Computed values

Compound, Space group, Case, Theory, Result, experimental value
InSe, C2/m, -, r2SCAN+D3(BJ), density 5.480 g/cm³; mean distance to the nearest neighbour 2.651 Å; lattice constant a 17.37 Å; lattice constant b 4.014 Å; lattice constant c 10.27 Å; β of the conventional cell 100.1 °, InSe (phase not stated): density 5.55 g/cm³
AsGaIn3N2Sb, Cm, -, DFT (r2SCAN), density 6.264 g/cm³; mean distance to the nearest neighbour 2.227 Å; lattice constant a 13.12 Å; lattice constant b 3.845 Å; lattice constant c 6.818 Å; β of the conventional cell 100.1 °, -
Hf3S5Te, P3m1, -, r2SCAN+rVV10, density 6.420 g/cm³; mean distance to the nearest neighbour 2.579 Å; lattice constant a 3.679 Å; lattice constant c 18.17 Å; mean distance from the Hf site to its first shell of neighbours 2.546 Å, -
SSeTe2Ti2, P3m1, -, r2SCAN+D3(BJ), density 5.356 g/cm³; mean distance to the nearest neighbour 2.591 Å; lattice constant a 3.610 Å; lattice constant c 25.38 Å; mean distance from the Ti site to its first shell of neighbours 2.600 Å, -
CaFeCoSiP, Imm2, -, DFT (r2SCAN), density 4.944 g/cm³; mean distance to the nearest neighbour 2.369 Å; mean distance from Co to its 4 nearest neighbours 2.220 Å; mean distance from Fe to its 4 nearest neighbours 2.220 Å, -
ordered Mg0.2Cd0.8S, I-4m2, -, DFT (r2SCAN), density 4.243 g/cm³; mean distance to the nearest neighbour 2.518 Å; lattice constant a 4.130 Å; lattice constant c 29.10 Å; mean distance from the S site to its 4 nearest neighbours 2.527 Å, -
Ag2AsBa2Sn, P-6m2, -, DFT (r2SCAN), density 6.211 g/cm³; mean distance to the nearest neighbour 2.976 Å; lattice constant a 4.694 Å; lattice constant c 9.584 Å; mean distance from the Ag site to its 3 nearest neighbours 2.710 Å, -
rock-salt CdS, Fm-3m, -0.5% uniaxial strain along [110], DFT (r2SCAN), density 5.908 g/cm³; mean distance to the nearest neighbour 2.725 Å; shortest distance from S to its first shell of neighbours 2.725 Å; longest distance from S to its first shell of neighbours 2.733 Å; mean transverse strain 0.150 %, "unstrained CdS (hexagonal, P63mc): density 4.82 g/cm³ (298 K)"
AgCuSc2Se4, Cm, -, hybrid DFT (HSE06), density 5.305 g/cm³; mean distance to the nearest neighbour 2.568 Å; lattice constant a 15.05 Å; lattice constant b 3.947 Å; lattice constant c 6.799 Å; β of the conventional cell 116.5 °, -
SrRuSn3, I4mm, -, DFT (r2SCAN), density 6.988 g/cm³; mean distance to the nearest neighbour 2.760 Å; lattice constant a 4.835 Å; lattice constant c 11.07 Å; mean distance from the Sn site to its first shell of neighbours 2.840 Å, -
CuHf4N2S, P-6m2, -, DFT (r2SCAN), density 11.94 g/cm³; mean distance to the nearest neighbour 2.362 Å; lattice constant a 3.261 Å; lattice constant c 12.65 Å; mean distance from the Cu site to its 6 nearest neighbours 2.766 Å, -
GaHf2Zn3, Pmm2, -, DFT (r2SCAN), density 10.43 g/cm³; mean distance to the nearest neighbour 2.600 Å; lattice constant a 3.158 Å; lattice constant b 4.265 Å; lattice constant c 7.361 Å; mean distance from the Hf site to its 14 nearest neighbours 2.956 Å, -